amorphous InGaZnO4 of low density (5.53 g/cm³), Ga atom (bonded to 4 O at 1.81 to 1.89 Å), defect-free, quenched sample 5 by LAK on r2SCAN geometries (remark: such values missed their lab check; a learned potential made the glass) => quadrupole coupling C_Q of ⁷¹Ga -15.3 MHz